Computed values

formula, symmetry, system, theory, remark, result
ZB gallium arsenide, -, "Pt interstitial (Pt_{i}), total spin moment of 1 μB in the +1 charge state and 0 μB in the 0 charge state", HSE, -, transition level ε(1+/0) measured from the VBM 0.22 eV; transition level ε(1+/0) measured down from the CBM 1.13 eV
corundum (alumina), -, "Al self-interstitial (Al_{i}), total spin moment of 0 μB in the +3 charge state and 1 μB in the +2 charge state", DD-r²SCAN, one charge is never the lowest (negative U), transition level ε(3+/2+) measured from the VBM 8.02 eV; transition level ε(3+/2+) measured down from the CBM 2.13 eV
lead zirconate (PbZrO3), Pbam, "O-site Br (Br_{O}), 4f site, 2 × Zr at mean 2.05 Å", r²SCAN with HSE06 band edges, a lower state may be missing; the host's gap is unsure; the carriers probably lie mostly on the host's atoms; this method missed its lab check, transition level ε(1+/1-) measured from the VBM 3.58 eV; transition level ε(1+/1-) measured down from the CBM 0.27 eV
monoclinic hafnium oxide, -, Hf-site Rh (Rh_{Hf}), r²SCAN with HSE06 band edges, less sure for a partly filled d or f shell; an unsure finite-size correction; the host's gap may be too narrow, transition level ε(3-/5-) measured from the VBM 5.33 eV; transition level ε(3-/5-) measured down from the CBM 0.35 eV
Al4Sb3As, P-43m, "interstitial Fe, an ordered alloy", DD-RSH-CAM, "a lower state may be missing; spin-orbit coupling matters here, and is left out; a less sure level; less sure for a partly filled d or f shell; this method missed its lab check", transition level ε(2+/1+) measured from the VBM 0.81 eV; transition level ε(2+/1+) measured down from the CBM 0.67 eV
ordered Hf0.5Zr0.5O2, Pc, "Y–Al defect pair (Y_{Hf}–Al_{Zr}), ordered phase of the alloy, minimum-energy defect configuration at each q", HSE, its two charges lie on unlike sites or axes; not checked against measurements, transition level ε(0/2-) measured from the VBM 1.49 eV; pressure coefficient of the (0/-2) charge transition level with respect to the valence band edge -4 meV/GPa; pressure coefficient of EC − ε(0/-2) 15 meV/GPa
Cd on W's site in free-standing monolayer 2H-WS2, -, -, r²SCAN+rVV10, such values missed their lab check, transition level ε(1-/2-) measured from the VBM 2.23 eV; transition level ε(1-/2-) measured down from the CBM -0.25 eV; position of the -1/-2 defect transition level relative to E_vac -3.72 eV
an extra Co atom in amorphous La2O3, -, mean over cells' lowest sites, DD-PBE0 on r²SCAN geometries, not checked against measurements; a learned potential made the glass; this method may prefer other sites, transition level ε(2+/1+) measured from the VBM 2.75 eV